Task: estimate the r2SCAN result for the (110) surface of Y5RuAg4 (P4/mmm) (9.9 Å film).
Answer: work function 3.37 eV

Q: What does HSE06 give for the Ag₂GaSr₂(100) surface (C2/c) (20.0 Å thin film)?
A: The work function is 2.36 eV.

Q: What does HSE06 give for the (010) surface of Zr2CoSi (Pmc21) (5.3 Å film)?
A: The work function is 4.26 eV.

Task: estimate the TM result for a film with its surfaces parallel to the (0001) planes of Ag₃Cu (around 9 angstroms thick, outermost silver swapped out for zinc).
Answer: work function 4.53 eV